At the r2SCAN level, cobalt ruthenium palladium silicide (CoRu3Pd4Si4) (space group I-42m) (remark: doubtful: the cell and its end members may not have kept one structure) shows a mixing energy relative to CoPdSi and RuPdSi in the P4/nmm structure of -1.202 meV/atom.